First-principles data

gas-phase reaction ScHBr2 + H2 → ScH2Br + HBr by PBE0-D3(BJ)//ωB97X-D3(BJ) (remark: the same calculation in ωB97M-V missed its lab check on transition metals' reaction enthalpies) => ΔH_rxn at 298 K 217.1 kJ mol⁻¹
the gas-phase protolysis Ru(dmpd)2 + HI → Ru(dmpd)I + Hdmpd, Hdmpd: 2,4-dimethyl-1,3-pentadiene, dmpd: 2,4-dimethylpentadienyl by PW6B95-D3(BJ)//ωB97X-D3(BJ) (remark: the same calculation in ωB97M-V missed its lab check on transition metals' reaction enthalpies) => ΔH_rxn at 298 K 46.3 kJ mol⁻¹
gas-phase protolysis WHCp2Cl + HCl → WCp2Cl2 + H2 by r²SCAN-D4//ωB97X-D3(BJ) (remark: the same calculation in ωB97M-V missed its lab check on transition metals' reaction enthalpies) => ΔH_rxn at 298 K -45.7 kJ mol⁻¹
formation of RhHClF(CO) from RhCl(CO) and HF by gas-phase oxidative addition by PW6B95-D3(BJ)//ωB97X-D3(BJ) (remark: the same calculation in ωB97M-V missed its lab check on transition metals' reaction enthalpies) => ΔH_rxn at 298 K -7.8 kJ mol⁻¹